Computed values

gas-phase negative ion formation via e⁻ + GeH₃(NH₂) → GeH₂(NH₂)⁻ + H by CCSD(T)//ωB97X-D3(BJ) (remark: not checked against measurements) => thermodynamic energy threshold E_thr at 0 K 2.07 eV
hydroxyl-covered monoclinic HfO₂(-111) with OH densities of 2.3 nm⁻² (terminal) and 2.3 nm⁻² (bridging), surface Hf atom (bonded to 6 O, and to Cl of the adsorbate; 1.7 Å below the adsorbate-free surface's top heavy atom; one of 2 alike) beside the adsorbed product of the step O-H* + HfCl4 → O-HfCl3* + HCl, surface coverage 0.76 nm⁻² by PBEsol ΔSCF on r²SCAN+rVV10 geometries (remark: its lab check passed, but had no case like this; the product may have lower forms; less sure for a transition metal in a compound) => Hf 4f7/2 binding energy shift relative to the substrate peak 0.12 eV